Computed values

Lu5Si3 (P63/mcm), r2SCAN structure by r2SCAN + Boltzmann transport with a constant relaxation time (remark: this method missed its lab check on Hall coefficients for a constant mean free path) => ordinary RH at 295 K (H ∥ a, low-field limit, negative if electron-like) -16.2 ×10⁻¹⁰ m³/C, normal Hall coefficient at 295 K in a weak magnetic field parallel to c (negative for n-type conduction) -28.5 ×10⁻¹⁰ m³/C, low-field ordinary Hall constant at 295 K, averaged over field directions (positive if hole-like) -20.3 ×10⁻¹⁰ m³/C
PtTl2 (I4/mcm, No. 140), r2SCAN-relaxed structure by r2SCAN + spin-orbit coupling + Boltzmann transport with a constant mean free path (remark: the same calculation in r2SCAN missed its lab check; a component's sign depends on the scattering that is assumed) => ordinary RH at 295 K (H ∥ a, low-field limit, negative if electron-like) -1.89 ×10⁻¹⁰ m³/C, normal Hall coefficient at 295 K in a weak magnetic field parallel to c (negative for n-type conduction) -4.94 ×10⁻¹⁰ m³/C, low-field ordinary Hall constant at 295 K, averaged over field directions (positive if hole-like) -2.91 ×10⁻¹⁰ m³/C
rutile NbO2, r2SCAN-relaxed structure by r2SCAN + Boltzmann transport with a constant mean free path (remark: this method missed its lab check; the lattice has imaginary phonons at 295 K in one or more functionals; so anisotropic that a polycrystal's value can lie far from the mean) => ordinary RH at 295 K (H ∥ a, low-field limit, negative if electron-like) -1.96 ×10⁻¹⁰ m³/C, normal Hall coefficient at 295 K in a weak magnetic field parallel to c (negative for n-type conduction) -0.744 ×10⁻¹⁰ m³/C, low-field ordinary Hall constant at 295 K, averaged over field directions (positive if hole-like) -1.55 ×10⁻¹⁰ m³/C
L12 TiPd3, r2SCAN-relaxed structure by r2SCAN + Boltzmann transport with a constant mean free path (remark: this method missed its lab check; the mean Hall coefficient's sign depends on the scattering that is assumed) => initial slope dρ_H/dB of the ordinary Hall resistivity at 295 K (negative if electron-like) -10.3 ×10⁻¹⁰ m³/C
KBi2 (Fd-3m), r2SCAN structure by PBEsol + Boltzmann transport with a constant mean free path (remark: the same calculation in r2SCAN missed its lab check; without dispersion, so weakly bound layers or chains may lie too far apart) => initial slope dρ_H/dB of the ordinary Hall resistivity at 295 K (negative if electron-like) -0.727 ×10⁻¹⁰ m³/C
Ir5Sn7 (I4mm), r2SCAN structure by PBEsol + Boltzmann transport with a constant relaxation time (remark: the same calculation in r2SCAN missed its lab check on Hall coefficients for a constant mean free path) => ordinary RH at 295 K (H ∥ a, low-field limit, negative if electron-like) 8.93 ×10⁻¹⁰ m³/C, normal Hall coefficient at 295 K in a weak magnetic field parallel to c (negative for n-type conduction) 10.5 ×10⁻¹⁰ m³/C, low-field ordinary Hall constant at 295 K, averaged over field directions (positive if hole-like) 9.47 ×10⁻¹⁰ m³/C
RhGa3 (Cmcm, No. 63), relaxed using the r2SCAN functional, a the shortest axis and b the longest by PBEsol + Boltzmann transport with a constant relaxation time (remark: the same calculation in r2SCAN missed its lab check on Hall coefficients for a constant mean free path) => ordinary RH at 295 K (H ∥ a, low-field limit, negative if electron-like) 5.50 ×10⁻¹⁰ m³/C, low-field Hall coefficient R0 for H ∥ b at T = 295 K 3.46 ×10⁻¹⁰ m³/C, normal Hall coefficient at 295 K in a weak magnetic field parallel to c (negative for n-type conduction) 2.38 ×10⁻¹⁰ m³/C, low-field ordinary Hall constant at 295 K, averaged over field directions (positive if hole-like) 3.78 ×10⁻¹⁰ m³/C
Sc3As2 (Pnma, No. 62), relaxed using the r2SCAN functional, b the shortest axis and c the longest by HSE06 + Boltzmann transport with a constant mean free path (remark: the same calculation in r2SCAN missed its lab check; the mean Hall coefficient's sign depends on the scattering that is assumed; so anisotropic that a polycrystal's value can lie far from the mean) => ordinary RH at 295 K (H ∥ a, low-field limit, negative if electron-like) -2.85 ×10⁻¹⁰ m³/C, low-field Hall coefficient R0 for H ∥ b at T = 295 K 4.11 ×10⁻¹⁰ m³/C, normal Hall coefficient at 295 K in a weak magnetic field parallel to c (negative for n-type conduction) -3.91 ×10⁻¹⁰ m³/C, low-field ordinary Hall constant at 295 K, averaged over field directions (positive if hole-like) -0.882 ×10⁻¹⁰ m³/C
A15 V3Ir, r2SCAN-relaxed structure by r2SCAN + spin-orbit coupling + Boltzmann transport with a constant mean free path (remark: the same calculation in r2SCAN missed its lab check; the mean Hall coefficient's sign depends on the scattering that is assumed) => initial slope dρ_H/dB of the ordinary Hall resistivity at 295 K (negative if electron-like) -0.457 ×10⁻¹⁰ m³/C
Sc3SnB (Pm-3m, No. 221), r2SCAN-relaxed structure by LAK + Boltzmann transport with a constant mean free path (remark: the same calculation in r2SCAN missed its lab check; the mean Hall coefficient's sign depends on the scattering that is assumed) => initial slope dρ_H/dB of the ordinary Hall resistivity at 295 K (negative if electron-like) 3.48 ×10⁻¹⁰ m³/C
LaNiSi2 (Cmcm), r2SCAN structure, axes c < a < b by r2SCAN + spin-orbit coupling + Boltzmann transport with a constant relaxation time (remark: the same calculation in r2SCAN missed its lab check on Hall coefficients for a constant mean free path; so anisotropic that a polycrystal's value can lie far from the mean) => ordinary RH at 295 K (H ∥ a, low-field limit, negative if electron-like) 3.20 ×10⁻¹⁰ m³/C, low-field Hall coefficient R0 for H ∥ b at T = 295 K 0.317 ×10⁻¹⁰ m³/C, normal Hall coefficient at 295 K in a weak magnetic field parallel to c (negative for n-type conduction) 3.21 ×10⁻¹⁰ m³/C, low-field ordinary Hall constant at 295 K, averaged over field directions (positive if hole-like) 2.24 ×10⁻¹⁰ m³/C
SrPt5 (P6/mmm), r2SCAN structure by LAK + Boltzmann transport with a constant mean free path (remark: the same calculation in r2SCAN missed its lab check; the mean Hall coefficient's sign depends on the scattering that is assumed) => ordinary RH at 295 K (H ∥ a, low-field limit, negative if electron-like) -2.40 ×10⁻¹⁰ m³/C, normal Hall coefficient at 295 K in a weak magnetic field parallel to c (negative for n-type conduction) -0.065 ×10⁻¹⁰ m³/C, low-field ordinary Hall constant at 295 K, averaged over field directions (positive if hole-like) -1.62 ×10⁻¹⁰ m³/C
BaNiO3-type BaTiS3, r2SCAN-relaxed structure by LAK + Boltzmann transport with a constant mean free path (remark: the same calculation in r2SCAN missed its lab check; its Fermi surface is small, so slight doping could change this greatly; it has a gap, or nearly one, in some functional, so may be no metal; a component's sign depends on the scattering that is assumed; may not be converged) => ordinary RH at 295 K (H ∥ a, low-field limit, negative if electron-like) -388 ×10⁻¹⁰ m³/C, normal Hall coefficient at 295 K in a weak magnetic field parallel to c (negative for n-type conduction) -7.85 ×10⁻¹⁰ m³/C, low-field ordinary Hall constant at 295 K, averaged over field directions (positive if hole-like) -261 ×10⁻¹⁰ m³/C
orthorhombic Y3Ge5, relaxed using the r2SCAN functional, a the shortest axis and b the longest by LAK + Boltzmann transport with a constant mean free path (remark: the same calculation in r2SCAN missed its lab check; a component's sign depends on the scattering that is assumed; so anisotropic that a polycrystal's value can lie far from the mean) => ordinary RH at 295 K (H ∥ a, low-field limit, negative if electron-like) 7.24 ×10⁻¹⁰ m³/C, low-field Hall coefficient R0 for H ∥ b at T = 295 K 9.53 ×10⁻¹⁰ m³/C, normal Hall coefficient at 295 K in a weak magnetic field parallel to c (negative for n-type conduction) 1.54 ×10⁻¹⁰ m³/C, low-field ordinary Hall constant at 295 K, averaged over field directions (positive if hole-like) 6.11 ×10⁻¹⁰ m³/C
HfIr3B4 (P63/m), r2SCAN structure by HSE06 + Boltzmann transport with a constant mean free path (remark: the same calculation in r2SCAN missed its lab check; so anisotropic that a polycrystal's value can lie far from the mean) => ordinary RH at 295 K (H ∥ a, low-field limit, negative if electron-like) -6.23 ×10⁻¹⁰ m³/C, normal Hall coefficient at 295 K in a weak magnetic field parallel to c (negative for n-type conduction) 1.38 ×10⁻¹⁰ m³/C, low-field ordinary Hall constant at 295 K, averaged over field directions (positive if hole-like) -3.69 ×10⁻¹⁰ m³/C
SrMgIn3 (I-4m2, No. 119), r2SCAN-relaxed structure by LAK + Boltzmann transport with a constant relaxation time (remark: the same calculation in r2SCAN missed its lab check on Hall coefficients for a constant mean free path; so anisotropic that a polycrystal's value can lie far from the mean) => ordinary RH at 295 K (H ∥ a, low-field limit, negative if electron-like) -0.693 ×10⁻¹⁰ m³/C, normal Hall coefficient at 295 K in a weak magnetic field parallel to c (negative for n-type conduction) -0.600 ×10⁻¹⁰ m³/C, low-field ordinary Hall constant at 295 K, averaged over field directions (positive if hole-like) -0.662 ×10⁻¹⁰ m³/C
SrPd5 (P6/mmm, No. 191), r2SCAN-relaxed structure by LAK + Boltzmann transport with a constant relaxation time (remark: the same calculation in r2SCAN missed its lab check on Hall coefficients for a constant mean free path; the mean Hall coefficient's sign depends on the scattering that is assumed) => ordinary RH at 295 K (H ∥ a, low-field limit, negative if electron-like) -1.77 ×10⁻¹⁰ m³/C, normal Hall coefficient at 295 K in a weak magnetic field parallel to c (negative for n-type conduction) 0.712 ×10⁻¹⁰ m³/C, low-field ordinary Hall constant at 295 K, averaged over field directions (positive if hole-like) -0.940 ×10⁻¹⁰ m³/C
Ir, r2SCAN-relaxed structure by HSE06 + Boltzmann transport with a constant relaxation time (remark: the same calculation in r2SCAN missed its lab check on Hall coefficients for a constant mean free path; the mean Hall coefficient's sign depends on the scattering that is assumed) => initial slope dρ_H/dB of the ordinary Hall resistivity at 295 K (negative if electron-like) 0.276 ×10⁻¹⁰ m³/C
Li3Zn2Sn4 (P63/mmc, No. 194), r2SCAN-relaxed structure by LAK + Boltzmann transport with a constant relaxation time (remark: the same calculation in r2SCAN missed its lab check on Hall coefficients for a constant mean free path) => ordinary RH at 295 K (H ∥ a, low-field limit, negative if electron-like) 16.0 ×10⁻¹⁰ m³/C, normal Hall coefficient at 295 K in a weak magnetic field parallel to c (negative for n-type conduction) 13.9 ×10⁻¹⁰ m³/C, low-field ordinary Hall constant at 295 K, averaged over field directions (positive if hole-like) 15.3 ×10⁻¹⁰ m³/C
ZrNi4Zn (F-43m, No. 216), r2SCAN-relaxed structure by r2SCAN + Boltzmann transport with a constant relaxation time (remark: this method missed its lab check on Hall coefficients for a constant mean free path) => initial slope dρ_H/dB of the ordinary Hall resistivity at 295 K (negative if electron-like) 3.49 ×10⁻¹⁰ m³/C
YPdTl (P-62m, No. 189), r2SCAN-relaxed structure by LAK + Boltzmann transport with a constant relaxation time (remark: the same calculation in r2SCAN missed its lab check on Hall coefficients for a constant mean free path; a component's sign depends on the scattering that is assumed; so anisotropic that a polycrystal's value can lie far from the mean) => ordinary RH at 295 K (H ∥ a, low-field limit, negative if electron-like) 1.99 ×10⁻¹⁰ m³/C, normal Hall coefficient at 295 K in a weak magnetic field parallel to c (negative for n-type conduction) 16.5 ×10⁻¹⁰ m³/C, low-field ordinary Hall constant at 295 K, averaged over field directions (positive if hole-like) 6.83 ×10⁻¹⁰ m³/C
RbTe2O6 (Fd-3m, No. 227), r2SCAN-relaxed structure by PBEsol + Boltzmann transport with a constant mean free path (remark: the same calculation in r2SCAN missed its lab check; the mean Hall coefficient's sign depends on the scattering that is assumed) => initial slope dρ_H/dB of the ordinary Hall resistivity at 295 K (negative if electron-like) 40.9 ×10⁻¹⁰ m³/C
Pt3Ga (I4/mcm, No. 140), r2SCAN-relaxed structure by r2SCAN + Boltzmann transport with a constant mean free path (remark: this method missed its lab check; the lattice has imaginary phonons at 295 K in one or more functionals; the mean Hall coefficient's sign depends on the scattering that is assumed) => ordinary RH at 295 K (H ∥ a, low-field limit, negative if electron-like) -1.01 ×10⁻¹⁰ m³/C, normal Hall coefficient at 295 K in a weak magnetic field parallel to c (negative for n-type conduction) -0.131 ×10⁻¹⁰ m³/C, low-field ordinary Hall constant at 295 K, averaged over field directions (positive if hole-like) -0.714 ×10⁻¹⁰ m³/C
alpha-Zr, r2SCAN-relaxed structure by LAK + Boltzmann transport with a constant mean free path (remark: the same calculation in r2SCAN missed its lab check) => ordinary RH at 295 K (H ∥ a, low-field limit, negative if electron-like) -2.61 ×10⁻¹⁰ m³/C, normal Hall coefficient at 295 K in a weak magnetic field parallel to c (negative for n-type conduction) 0.581 ×10⁻¹⁰ m³/C, low-field ordinary Hall constant at 295 K, averaged over field directions (positive if hole-like) -1.54 ×10⁻¹⁰ m³/C